Calculated properties

Be3ZnS3Se (P3m1) | B3LYP | computed minimum direct energy gap: 4.796 eV
AuAsO2 (P2_1/m, No. 11), +0.8% biaxial strain in the (001) plane | DFT (PBEsol) | computed band gap: 1.31 eV
AlNbO4 (P2_1/c, No. 14), on the lattice of ScNbO4 | hybrid DFT (HSE06) | computed minimum direct energy gap: 3.087 eV
Y2PdAg (P4/mmm, No. 123) | DFT (r2SCAN) | electron-phonon resistivity at 300 K: 17.9 μΩ·cm
CsRb3TeHI (Imm2, No. 44) | DFT (r2SCAN) (remark: doubtful) | mh* (harmonic average over directions): 1.633 m₀
Mg2Cd2ZnSe5 (Imm2, No. 44) | DFT (r2SCAN) | lowest ω_opt(Γ) (< 0 if imaginary): 39.40 cm⁻¹ | average electronic part of the relative permittivity: 5.423 | long-wavelength index of refraction (isotropic average): 2.329
Al4PN3 (Pm-3m, No. 221) | TM | mh* (harmonic average over directions): 0.424 m₀
AlInSSe2 (Cc, No. 9) | PET-OMAD-S (machine-learned potential) | incompressibility: 24 GPa
Pb4SSe2Te (P4/mmm), -1% biaxial strain in the (001) plane | ωB97X | computed minimum direct energy gap: 4.117 eV
Ti2Al (P6_3/mmc, No. 194) | DFT (PBEsol) | volume: 16.1 Å3/atom
Fe2SiGe (P4/mmm, No. 123) | DFT-LDA | incompressibility: 248 GPa
Bi2O2Se (I4/mmm), +1.5% uniaxial strain along [001] | DFT (PBEsol) (remark: without LO-TO splitting) | highest optical phonon frequency at Γ: 434 cm⁻¹
MgPb3S4 (C2/m, No. 12) | DFT (PBEsol) | cell parameter a: 13.44 Å | length of lattice vector b: 4.042 Å | c-axis lattice parameter: 7.107 Å | ρ: 6.780 g/cm^3 | nearest-neighbor distance averaged over all atoms: 2.738 Å | cell angle beta (conventional cell): 100.8 °
LaTiTaO6 (P-31c, No. 163) | r2SCAN+D3(BJ)-ATM | lowest ω_opt(Γ) (< 0 if imaginary): 15.25 cm⁻¹ | average electronic part of the relative permittivity: 4.551 | long-wavelength index of refraction (isotropic average): 2.133 | birefringence n∥ − n⊥ relative to the optic axis: -0.209
InAl3N2As2 (P3m1, No. 156), at 10 GPa | DFT (r2SCAN) | volume: 16.1 Å3/atom
KAg2PTe4 (I-42m, No. 121) | PET-OMat-S+D3(BJ) (machine-learned potential) (remark: doubtful: it relaxed to a cell whose proportions differ from the given one's by over 8%) | volume: 30.4 Å3/atom
GaInB3As5 (Cm, No. 8) | DFT (r2SCAN) | volume: 17.8 Å3/atom
L12 Pt3Sn (Pm-3m) | DFT (PBEsol) | lowest ω_opt(Γ) (< 0 if imaginary): 90.79 cm⁻¹
Hf2VC (P6_3/mmc, No. 194) | DFT (r2SCAN) | computed band gap: 0.00 eV
Mn2CoGa (F-43m, No. 216), +3.6% biaxial strain in the (001) plane, other dimensions held | rSCAN | D(E) averaged from about 0.2 eV below to about 0.2 eV above EF: 0.573 states/eV per atom | mean magnitude of the group velocity on the Fermi surface: 3.621 10⁵ m/s | spin polarisation near the Fermi level: -23.61 % | largest local spin magnetic moment μ_spin: 3.685 μB | E(ε) − E(0): 29.46 meV per atom | avg. in-plane stress (+ = tension): 9.355 GPa
MgPd2Zn3 (P6/mmm, No. 191) | r2SCAN+rVV10 | volume: 15.8 Å3/atom
Ag4Pd4Ge (I4/mmm, No. 139) | rev-vdW-DF2 | volume: 15.9 Å3/atom
BaNb2O6 (Pbam, No. 55) | LAK | CBM effective mass: 0.93 m₀
Ni2AuSi (P4/mmm, No. 123) | DFT (PBEsol) | Debye temperature ΘD from the average sound velocity: 338.9 K
Ni2Al (Cmc2_1, No. 36), at 5 GPa | DFT-LDA | D(E) averaged from about 0.2 eV below to about 0.2 eV above EF: 0.696 states/eV per atom
Na4AuIBrCl (P2/m, No. 10), -0.8% uniaxial strain along [001] | MACE-MPA-0 (machine-learned potential) | E(ε) − E(0): 0.124 meV per atom | stress along the uniaxial loading direction (positive for tension): -0.174 GPa
Sc6CuP2 (P-62m, No. 189) | LDA (VWN) | D(E) averaged from about 0.2 eV below to about 0.2 eV above EF: 1.777 states/eV per atom | largest local spin magnetic moment μ_spin: 0.004 μB
Cs2KAlCl6 (Fm-3m, No. 225) | DFT (r2SCAN) | G_Hill: 11.27 GPa | Hill-averaged Young's modulus: 28.89 GPa | single-crystal elastic constant C11: 46.57 GPa | single-crystal elastic constant C12: 9.77 GPa | single-crystal elastic constant C44: 8.03 GPa
ScAgSe2 (P-421m) | DFT-LDA | ΔEf: -1.09 eV atom⁻¹
stannite Ag2ZnSiSe4 | sX-LDA | volume: 23.6 Å3/atom
In3GaTe2Se2 (R3m, No. 160) | r2SCAN+rVV10 | computed band gap: 0.27 eV
In2Ga3As4P (Cm, No. 8) | optB86b-vdW (remark: doubtful: it includes the strain energy of another functional's geometry) | ΔEf: -0.25 eV atom⁻¹